Calculated properties

compound	system	functional	remark	log10 of the net turnover frequency in s⁻¹ at 250 °C, neglecting competing reactions	log10 of the net turnover frequency in s⁻¹ at 400 °C, neglecting competing reactions	log10 of the net turnover frequency in s⁻¹ at 550 °C, neglecting competing reactions
non-crystalline SiO2 with 4.1 surface OH groups per square nanometer	reaction O-[C3H9Si]* + MoO2Cl2 → O-MoOCl2(O[C3H9Si])* at a full inhibitor layer of hexamethyldisilazane (bound by SiMe3(NHSiMe3) + H* → SiC3H9* + SiC3H11N; 2.8 per nm²), supercell area 1.45 nm², p_gas = 10 Pa	transition-state theory on rev-vdW-DF2//r²SCAN+rVV10	not checked against measurements; one patch of a glass that a learned potential made; the product can fall back, so it assumes a further step that takes 1 s; the slab has a lower form; with estimated vibrations	-12.8	-12.5	-12.8